Relaxed structures from a DFT study of amorphous Ti72Al18N10; melt-quenched

They can include metastable forms, forms that only their symmetry keeps from distorting, and reference structures, such as a clean host or a free molecule. Many lattices were held, and may come from another functional. Learned potentials proposed many of the starting structures, and made any amorphous part.

A cell of the glass (25 Al, 14 N and 101 Ti atoms), relaxed in PBEsol with its volume free:
140
Lattice="12.9112 0 0 0 12.9112 0 0 0 12.9112" pbc="T T T"
Al 0.392 1.457 0.036
Ti 12.757 8.04 0.134
Al 3.807 11.067 0.148
Al 9.1 12.293 0.081
Ti 7.167 7.277 0.437
Ti 6.443 11.837 0.499
Al 2.876 2.439 0.589
Ti 10.623 1.753 0.714
Ti 9.096 5.37 0.737
Ti 10.022 7.895 0.735
Ti 0.954 10.678 0.939
Al 5.382 3.054 0.959
Ti 0.687 4.14 0.981
Ti 11.037 10.397 0.993
Ti 2.19 12.892 1.547
Ti 3.337 4.914 1.614
Ti 5.811 9.553 1.569
Ti 4.68 0.433 2.029
Al 1.508 6.75 1.989
Ti 8.462 10.203 2.045
Ti 8.525 3.289 2.117
Ti 11.782 6.295 2.069
Ti 6.087 5.384 2.192
Ti 12.323 12.811 2.158
Ti 7.004 1.36 2.283
Ti 11.278 4.001 2.352
Ti 4.478 7.512 2.405
N 12.493 10.756 2.431
Al 2.306 9.058 2.567
Ti 0.919 2.144 2.906
Ti 12.579 8.74 2.866
Ti 3.899 11.07 2.928
Ti 9.245 12.622 2.881
Ti 7.365 7.854 3.104
Ti 3.8 2.949 3.307
Ti 8.566 5.77 3.376
Ti 6.621 11.764 3.413
Al 10.037 8.196 3.459
Ti 1.04 4.7 3.734
Ti 10.865 1.694 3.778
Ti 11.155 10.921 3.905
Ti 1.017 11.054 3.911
Al 6.669 3.662 4.149
Ti 2.945 0.427 4.201
Al 3.655 5.64 4.223
Ti 5.649 9.223 4.366
Al 5.56 1.175 4.658
Ti 8.248 1.56 4.677
Al 9.759 3.958 4.709
Ti 1.325 7.282 4.728
Ti 11.493 6.08 4.758
Ti 8.652 10.156 4.778
Al 3.035 9.611 4.94
Ti 6.168 6.322 5.125
Ti 0.153 0.56 5.207
N 0.366 5.535 5.488
Al 2.109 2.66 5.571
Ti 4.821 11.531 5.63
Ti 12.339 3.429 5.664
Ti 10.112 12.665 5.706
N 11.373 1.482 5.751
Ti 11.322 8.758 5.779
N 10.421 10.631 5.78
Ti 8.853 7.265 5.946
Ti 7.369 12.125 6.079
Ti 4.834 3.846 6.191
Ti 4.031 7.71 6.317
Ti 2.165 11.894 6.375
Ti 2.143 5.236 6.51
N 10.838 6.941 6.515
Ti 1.064 9.249 6.54
Ti 7.76 4.457 6.618
Ti 12.206 11.179 6.641
Ti 9.739 2.317 6.709
Ti 4.018 1.078 6.913
Ti 6.631 9.371 6.867
N 5.956 5.297 7.046
Ti 10.441 5.001 7.114
N 0.531 12.708 7.125
Ti 6.768 1.759 7.248
Ti 12.697 6.524 7.212
Ti 9.39 10.267 7.489
Ti 11.772 0.817 7.647
N 8.744 5.901 7.612
N 8.258 8.522 7.682
Al 3.619 10.146 7.747
N 4.978 2.622 7.807
Ti 6.985 6.805 7.922
Ti 1.527 1.272 8.059
Ti 4.303 5.873 8.138
Ti 12.776 3.54 8.275
Al 2.171 7.541 8.312
Ti 6.158 11.935 8.324
Ti 8.904 0.192 8.397
Ti 9.906 7.519 8.38
Ti 3.195 3.377 8.512
Al 12.141 9.179 8.513
Ti 5.956 4.16 8.827
Ti 0.922 11.544 8.903
N 7.023 0.758 9.015
Al 5.061 8.43 9.053
Ti 10.457 2.825 9.191
Ti 3.484 12.506 9.186
Al 11.275 11.672 9.406
Ti 8.668 5.069 9.46
Ti 5.201 1.606 9.576
N 1.24 2.951 9.554
Al 11.456 5.537 9.61
Ti 1.48 5.127 9.661
Ti 7.689 8.958 9.668
N 1.694 0.295 9.853
Ti 7.84 2.452 9.889
Ti 12.727 1.076 10.233
Ti 0.418 7.48 10.406
Al 2.77 9.686 10.399
Al 9.06 11.169 10.378
Ti 6.334 6.483 10.564
Ti 3.386 6.821 10.625
Ti 5.2 11.011 10.622
Ti 2.416 1.982 10.814
Ti 7.141 12.805 10.85
Ti 9.995 0.92 10.904
Ti 10.692 9.053 10.946
Ti 12.614 3.479 11.145
Ti 4.305 3.976 11.23
Al 0.274 10.055 11.24
Ti 9.062 6.992 11.312
N 7.272 8.055 11.455
Ti 1.827 12.232 11.609
Al 9.661 3.597 11.702
Ti 5.36 8.803 11.829
Ti 6.961 4.489 12.109
Ti 4.786 0.795 12.188
Ti 11.84 12.183 12.159
Ti 11.587 5.717 12.331
Ti 1.678 5.803 12.33
Ti 8.124 9.657 12.385
Ti 7.629 1.798 12.591
Al 4.736 6.303 12.812
Ti 2.667 8.394 12.899

A cell of the glass (25 Al, 14 N and 101 Ti atoms), relaxed in PBEsol with its volume free:
140
Lattice="12.9056 0 0 0 12.9056 0 0 0 12.9056" pbc="T T T"
Ti 1.764 7.386 0.049
Ti 7.235 1.927 0.188
Al 2.671 1.961 0.298
Ti 8.962 6.359 0.428
Ti 3.666 12.075 0.357
Ti 11.157 4.202 0.524
Ti 12.054 9.661 0.498
Ti 11.715 12.398 0.731
Ti 5.777 7.137 0.947
N 5.146 10.861 1.034
N 9.163 4.407 1.11
Ti 0.85 4.923 1.091
Ti 11.725 6.936 1.055
Ti 3.927 9.224 1.076
N 10.491 10.808 1.098
Al 3.796 5.225 1.207
Ti 8.978 12.14 1.327
Ti 6.12 12.69 1.405
Ti 7.106 4.5 1.542
Ti 9.583 9.006 1.516
Ti 4.911 2.314 1.563
Ti 1.431 11.147 1.704
N 0.774 6.799 1.843
Al 0.604 1.13 1.905
Ti 9.467 2.511 1.918
N 9.765 7.105 2.15
Ti 6.757 10.058 2.151
Ti 2.22 3.437 2.538
Ti 10.027 5.214 2.733
Ti 0.343 8.607 2.697
Ti 3.037 0.602 2.794
Ti 2.577 6.957 2.855
Ti 4.282 11.154 2.919
Al 7.099 2.092 2.973
Ti 7.791 7.266 3.098
Ti 11.062 10.687 3.082
Ti 12.116 3.043 3.246
N 6.271 11.809 3.231
Al 10.859 0.451 3.252
Ti 5.293 5.746 3.413
Ti 0.051 5.689 3.536
N 2.329 11.6 3.456
Ti 5.008 8.396 3.57
Ti 8.18 12.509 3.736
Ti 10.822 7.798 3.779
N 6.964 9 3.898
Ti 4.673 3.217 4.12
N 0.918 3.819 4.103
Ti 2.277 9.656 4.101
Ti 0.452 12.238 4.06
Ti 5.393 0.464 4.203
Al 7.906 4.422 4.171
Al 8.816 9.718 4.289
Ti 1.647 1.97 4.726
Ti 9.209 1.967 4.82
Ti 2.561 4.819 4.856
Ti 6.394 10.747 4.886
Al 12.442 9.725 5.15
N 4.59 5.063 5.207
Ti 3.109 12.15 5.241
Ti 10.621 4.24 5.256
Ti 1.309 7.427 5.302
Al 11.871 1.553 5.605
Al 8.971 6.563 5.561
Ti 6.523 2.48 5.704
Ti 4.03 6.962 5.774
Ti 6.747 8.289 5.783
Ti 10.151 12.024 5.844
Ti 0.169 4.069 5.987
Al 4.205 9.759 6.027
Ti 6.424 5.631 6.06
Al 11.772 6.488 6.154
Ti 3.936 1.603 6.278
Ti 10.261 8.924 6.511
Ti 7.768 0.265 6.649
Al 1.077 0.17 6.667
Al 1.474 10.423 6.661
Ti 5.385 12.401 6.841
Ti 8.469 3.994 6.899
Ti 4.426 4.15 7.015
N 6.457 3.964 7.227
Ti 7.978 10.42 7.31
Ti 1.876 5.675 7.415
Ti 9.86 1.606 7.486
N 10.024 10.69 7.504
Ti 1.923 2.583 7.644
Ti 2.666 8.276 7.781
Ti 12.768 8.572 7.766
Ti 11.968 11.287 7.837
Ti 11.196 4.037 7.94
Ti 3.415 11.578 8.02
Ti 6.521 2.182 8.227
Ti 9.849 6.474 8.181
Ti 7.422 7.719 8.199
Ti 12.342 1.487 8.416
Ti 5.447 9.642 8.499
Ti 4.604 6.826 8.581
Ti 12.474 6.266 8.848
Ti 9.492 12.042 8.94
Al 4.153 1.118 8.951
Ti 6.479 5.07 8.963
Ti 10.296 9.322 9.116
Al 6.509 12.288 9.293
Ti 1.15 12.567 9.317
Ti 0.762 3.908 9.471
Al 8.965 4.203 9.47
Ti 1.605 9.881 9.471
Ti 3.908 3.805 9.719
Ti 8.729 1.539 9.991
Ti 2.003 6.698 10.014
Ti 7.8 9.862 10.074
Al 8.446 6.841 10.491
Ti 11.512 0.348 10.614
Ti 2.176 1.803 10.578
Al 6.626 2.97 10.64
Al 11.092 3.034 10.561
Ti 6.08 7.925 10.702
Al 3.473 11.78 10.656
Ti 3.776 8.895 10.819
Ti 10.726 5.695 10.927
Ti 12.279 10.851 10.859
Ti 12.771 8.164 10.998
N 1.816 8.409 11.062
Al 4.222 6.179 11.481
Ti 5.013 1.009 11.645
Ti 0.067 5.465 11.695
Al 7.647 12.538 11.686
Ti 2.318 4.33 11.809
Ti 10.281 8.299 11.756
Al 6.748 5.515 11.865
Ti 5.778 10.63 12.026
Ti 9.757 10.887 12.024
Ti 8.805 3.729 12.158
Ti 1.782 10.115 12.155
Ti 1.186 12.83 12.227
Ti 9.919 1.18 12.42
Ti 0.057 2.416 12.42
Ti 4.932 3.634 12.382
Al 7.733 8.825 12.638
N 0.229 11.204 12.812

A cell of the glass (25 Al, 14 N and 101 Ti atoms), relaxed in PBEsol with its volume free:
140
Lattice="12.9056 0 0 0 12.9056 0 0 0 12.9056" pbc="T T T"
Ti 6.67 11.152 0.062
N 4.639 11.316 0.067
Ti 3.275 1.879 0.229
Al 3.528 4.508 0.276
Ti 2.659 11.309 0.295
Ti 6.692 1.182 0.358
Ti 12.686 8.423 0.413
N 1.266 9.827 0.364
Ti 1.568 6.401 0.531
Ti 0.247 1.679 0.743
Ti 11.02 3.659 0.685
Ti 10.468 10.287 0.702
Ti 8.48 5.375 0.878
Ti 10.473 1.001 1.006
Ti 5.857 3.514 1.334
Ti 3.912 7.217 1.281
Ti 4.879 9.674 1.349
N 10.503 5.558 1.387
Ti 0.112 11.222 1.39
Ti 4.862 12.718 1.614
Ti 6.466 7.272 1.772
Al 8.486 2.707 1.858
Ti 1.653 3.773 1.946
Ti 10.154 7.588 1.928
Ti 8.033 12.624 2.037
Ti 1.983 0.546 2.073
Ti 1.845 9.022 2.167
Ti 8.035 9.789 2.185
Ti 12.369 5.847 2.287
N 10.047 9.545 2.58
Al 3.927 2.239 2.811
Ti 10.325 11.561 2.814
Ti 4.488 4.992 2.96
Al 3.136 11.226 2.986
Al 12.36 0.37 3.116
Ti 10.009 4.683 3.129
Ti 11.998 9.147 3.091
Al 2.069 6.348 3.234
Ti 12.576 3.049 3.526
Ti 6.78 1.415 3.604
Ti 7.189 4.329 3.612
Al 8.404 6.799 3.596
Ti 5.865 11.084 3.671
Ti 9.739 1.425 3.918
Ti 4.046 8.505 3.879
N 11.801 4.898 4.068
N 2.408 9.765 4.077
Ti 6.785 8.779 4.413
Ti 0.745 10.99 4.37
Al 4.395 0.275 4.465
Ti 9.551 9.187 4.504
Al 2.431 3.635 4.568
Ti 1.761 0.945 4.655
Ti 6.012 6.434 4.688
Ti 8.253 11.826 4.698
Ti 11.149 6.727 4.797
N 8.103 0.948 5.138
Ti 1.377 8.281 5.088
N 5.11 9.729 5.14
Ti 5.133 3.008 5.151
Ti 10.954 11.68 5.188
Ti 0.469 5.368 5.311
Ti 10.841 3.627 5.503
Ti 11.934 1.242 5.576
Al 3.435 6.017 5.601
Ti 3.436 10.761 5.606
Al 8.754 5.423 5.779
Al 11.91 9.265 5.935
Ti 7.81 2.806 5.961
Ti 6.46 0.334 6.266
Ti 6.381 10.559 6.512
Ti 9.496 0.58 6.634
Ti 4.953 8.171 6.605
Ti 0.65 3.08 6.706
Al 7.521 7.819 6.934
Al 0.947 0.043 7.038
Ti 5.937 5.112 7.009
Ti 9.292 10.207 7.024
Ti 3.632 0.586 7.136
Al 10.164 7.655 7.176
Ti 3.304 3.379 7.263
Ti 11.273 5.239 7.255
Ti 1.086 10.318 7.293
N 0.388 5.07 7.441
Al 2.513 8.088 7.455
Ti 0.063 7.132 7.558
Ti 11.396 11.726 7.629
Ti 5.6 2.528 7.744
Ti 2.256 5.483 8.092
Ti 9.836 3.221 8.159
Ti 3.945 10.294 8.226
Ti 11.857 1.522 8.288
Al 7.829 1.436 8.386
Al 8.678 5.707 8.418
Ti 7.999 11.766 8.512
Al 11.889 9.298 8.913
Ti 5.498 12.389 8.924
Al 1.518 1.725 9.028
Ti 6.208 9.348 8.973
Ti 12.781 4.31 9.352
Ti 6.37 6.574 9.385
Al 4.556 4.532 9.481
Ti 8.76 8.495 9.511
Ti 2.607 12.033 9.459
Ti 12.826 12.022 9.452
Ti 7.357 3.71 9.583
Ti 10.865 6.697 9.642
Ti 4.169 1.706 9.75
N 11.199 2.794 9.656
Ti 4.098 7.805 9.655
Al 1.884 9.327 9.679
Ti 10.157 11.238 10.003
Ti 9.882 1.118 10.154
N 6.249 4.919 10.664
Ti 7.098 0.612 10.756
Ti 10.426 4.188 10.816
N 12.018 5.557 10.832
Ti 0.355 7.24 10.771
Ti 7.573 10.558 10.856
Ti 2.383 3.274 10.999
Al 2.688 5.948 10.996
N 9.644 7.479 11.118
Ti 4.384 10.327 11.137
Ti 12.34 2.15 11.233
Ti 8.183 6.018 11.155
Ti 10.933 9.03 11.362
Ti 1.547 0.343 11.527
Ti 0.486 10.439 11.53
Ti 5.549 3.158 11.656
Ti 4.589 0.048 11.791
Ti 6.016 8.306 11.76
Al 11.74 12.469 12.016
Al 8.519 2.78 12.089
Ti 0.271 4.555 12.215
Ti 5.529 5.854 12.224
Ti 2.536 8.546 12.237
Ti 10.929 6.363 12.446
Ti 9.017 12.388 12.377
Ti 8.568 8.303 12.625
N 7.223 6.786 12.805
